hybrid DFT (HSE06) gives the P_C–V_C pair in 4H-silicon carbide (P6₃mc) (h and k C sites, moment 1 μB for q = +2 and 0 μB for q = +1, metastable structure for q = +2) a (+/2+) charge transition level above the VBM of 0.96 eV and a (+/2+) charge transition level below the CBM of 2.18 eV. RPBE predicts that the O_Se–V_W pair in 2H-tungsten diselenide (2H polytype, at the measured lattice, charge -3, Cs symmetry, local vibrational mode: the highest of 4) has a harmonic vibrational wavenumber of 580 cm^-1. DD-PBE0 on r2SCAN+rVV10 geometries gives Ce-alloyed BaZrO₃ perovskite with 1 Ce on the Zr sublattice per 8 formula units (R3̄ symmetry, under stress-free conditions) (remark: not checked against measurements) a computed Eg of 4.71 eV. LAK on r2SCAN geometries gives an In atom (bonded to 5 O at 2.07 to 2.39 Å) in non-crystalline In–Ga–Zn oxide with [In]:[Ga]:[Zn] = 1:2:1 (defect-free, melt-quenched sample 6) (remark: such values missed their lab check, which had only other elements; a learned potential made the glass) a ¹¹⁵In nuclear quadrupole coupling constant (C_Q) of 184 MHz. rev-vdW-DF2 predicts that an ordered monolayer of the thiol C2H6S (R-SH → RS* + ½ H2, R = ethyl) on clean Ir(111) (3.93 molecules per square nanometre, with 1 in the computational cell) (remark: not checked against measurements; a thicker slab probably binds a little more strongly) has an average reaction energy per adsorbate (uncoated surface and gas as reference, negative = favourable) of -1.83 eV and an areal reaction energy ΔE/A (uncoated surface and gas as reference, ΔE < 0 favorable) of -7.2 eV/nm². r2SCAN+rVV10 predicts that a free-standing β-Ga₂O₃ (100) slab (C2/m phase) with 6 cation layers (indices on the 12.2×3.0×5.8 Å cell, (2×1) cell, no passivation, 2 Zn_Ga and 1 V_O per 35 Å² supercell, dopants directly beneath the surface cation layer) (remark: not checked against measurements) has a mean change on doping in the bond vectors of cation layer 1, counted from the face near the dopants of 0.07 Å, a mean change on doping in the bond vectors of cation layer 2, counted from the face near the dopants of 0.60 Å, a mean change on doping in the bond vectors of cation layer 3, counted from the face near the dopants of 0.06 Å, a mean change on doping in the bond vectors of cation layer 4, counted from the face near the dopants of 0.01 Å, a mean change on doping in the bond vectors of cation layer 5, counted from the face near the dopants of 0.00 Å and a mean change on doping in the bond vectors of cation layer 6, counted from the face near the dopants of 0.00 Å. PBEsol on HSE06 geometries gives the point defect Se_O in m-zirconia (charge +3, spin 1/2, on the O site with 3 Zr at a mean 2.09 Å, about C1 symmetry, nucleus: Zr with 6 O at 2.03 to 2.33 Å and 1 Se at 2.98 Å, 2.98 Å from the atom with the most spin) (remark: this charge is never the stable one) a ⁹¹Zr quadrupole coupling constant CQ of -52.3 MHz and a site spin magnetisation (Voronoi-cell integration) of 0.050 electrons. r2SCAN+rVV10 predicts that the reaction O-Fe(C5H5)* + H2O + H2O → O-Fe(OH)* + CpH + H2O (co-reactant's ligand exchange; following O-H* + FeCp2 → O-Fe(C5H5)* + CpH; the grafted Fe is bonded to one O and one OH of the surface) on α-cristobalite SiO2(101) with 4.9 single silanols per nm² (1.63 nm² cell) has a TS distance between the H and O atoms that become bonded of 1.00 Å, a TS distance between the H and C atoms that become bonded of 1.35 Å, a TS distance between the Fe and O atoms that become bonded of 1.90 Å, a TS bond length of the shorter of the two O–H bonds that are cleaved of 1.30 Å, a TS bond length of the longer of the two O–H bonds that are cleaved of 1.63 Å and a length of the shortest of 5 scissile Fe–C bonds in the TS geometry of 2.15 Å. HSE06 ΔSCF on r2SCAN geometries predicts that the Be_Al–Sc_Al pair in 2H-aluminum nitride (charge -1, atom: Sc with 5 N at 2.01 to 2.82 Å, part of the defect) (remark: such values missed their lab check, which had only other elements) has a Sc 2p core-level binding energy shift relative to substitutional Sc on the Al site in charge state 0 of -0.59 eV. PBEsol on r2SCAN geometries predicts that Rh diffusing by the vacancy mechanism in dinickel silicide (Pnma) (Ni-substitutional, in a pair with V_Ni, axes chosen so that c > a > b, rich limits at Δμi = 0 or zero vacancy formation energy, whichever is reached first, without other compounds) (remark: the same calculation in r2SCAN missed its lab check; diffusion in real samples may be far faster) has a diffusion activation energy at the equilibrium vacancy concentration under Ni-rich conditions of 2.44 eV and a diffusion activation energy at the equilibrium vacancy concentration under Si-rich conditions of 1.51 eV. rev-vdW-DF2 predicts that HCOO* on PF₃-precovered Mo(110), 3.6 PF₃ nm⁻² (surface cell area 1.12 nm²) has a nearest-neighbour O_ads–Mo_surf distance of 2.14 Å, a nearest-neighbour C_ads–Mo_surf distance of 2.28 Å, a d_max(O-C) within the adsorbate of 1.37 Å and a C–H bond length in the adsorbate of 1.10 Å. ωB97M-V/SMD//B3LYP-D4 predicts that the first TS of OH⁻ cleaving the Si–Ge bond of SiH(GeH₃)₂–GeH₃, a SiGe cluster, with N(CH₃)₄⁺ present, in aqueous solution (3 further explicit waters, etchant at 1 mol/L, its parts already together, associative path; at this point: Si-O forms) has a WBI(Si–Ge_leaving) of 0.98, an IAO net charge q(Si) of the central atom of 0.27 e, an IAO-derived partial atomic charge on the Ge being displaced of 0.23 e and a WBI(Si–O, forming) of 0.14. r2SCAN ΔSCF predicts that the As_Ga–Se_As pair in zinc-blende gallium arsenide (charge +1, atom: Se with 3 Ga at 2.45 to 2.46 Å and 1 As at 3.02 Å, part of the defect) (remark: such values missed their lab check, which had only other elements; one k-point can split like atoms by about 0.3 eV) has a Se 3d core-level binding energy shift relative to substitutional Se on the As site in charge state +1 of -0.86 eV, an initial-state contribution to the Se 3d core-level shift relative to substitutional Se on the As site in charge state +1 of -0.86 eV and a final-state component of the Se 3d CLS (vs. Se_As with q = +1) of 0.00 eV. optB88-vdW//rev-vdW-DF2 predicts that CH₃C(CH₂)NC(CH₂)NC(CH₃)CH₃ on Al/Cu-terminated η2-CuAl(001) (axis setting b < c < a) (remark: the same calculation in rev-vdW-DF2 missed its lab check) has a formation energy taking CH₄(g), NH₃(g) and H₂(g) as reference states of 6.23 eV. rev-vdW-DF2 gives Ru(acac)3 adsorbed on Ru(10-15) precovered with 4.1 CH3 per nm² (1.69 nm² cell, acac: acetylacetonate) (remark: this method missed its lab check on clean surfaces) an adsorbate binding energy (negative = attractive) of -3.19 eV and an E_ads − E_ads(clean surface), positive if weaker of 2.41 eV. rev-vdW-DF2 on r2SCAN+rVV10 geometries predicts that the reaction Si-CH3 + H2S → Si-SH + CH4 of one molecule with one Si-CH3 bond in porous organosilicate glass (SiCOH) with two methyl groups to three Si (modelled as Si27C18O45H54) (at one 1.84 Å bond picked as typical, with the attacked Si bonded to O at 1.62, O at 1.62, O at 1.64 and C at 1.84 Å, and the leaving C to H at 1.09, H at 1.09, H at 1.09 and Si at 1.84 Å at angles of 111°, 111° and 111° to the bond) (remark: barely checked against measurements; the glass is a bond-switching model; probably about 0.2 eV too low, to judge by coupled cluster on molecules) has a transition state energy ETS (referenced to the free gas and pristine glass) of 2.21 eV and an activation barrier ΔE‡ referenced to the molecule's most stable precursor state at the bond of 2.51 eV.